First-principles data

| formula | system | functional | remark | result |
|---|---|---|---|---|
| bare W(110) | C atom (in C8H10O2Ru; bonded to 3 H and C; one of 2 alike) of the adsorbed product of the step Ru(dmbd)(CO)3 → Ru(dmbd)(CO)2* + CO* (dmbd = 2,3-dimethylbutadiene), coverage 0.88 per nm² | RPBE ΔSCF on r2SCAN+rVV10 geometries | not checked against measurements; the product may have lower forms | core-level C 1s binding-energy shift (relative to C bonded to 3 H and C in gaseous Ru(dmbd)(CO)3, after adding the adsorbate-free surface's work function) -1.56 eV |
| initially unpassivated gold (100) surface with fluorine adsorbed to an areal density of 23.8 atoms/nm² | removal of one surface atom as AuF(g), simulation cell with a 1.34 nm² cross-section parallel to the surface | RPBE//r2SCAN+rVV10 | not checked against measurements; a rebuilt layer, which a real surface needn't reach; an upper bound | E$_{removal}$ (easiest site found, any ligands from the surface) 2.32 eV |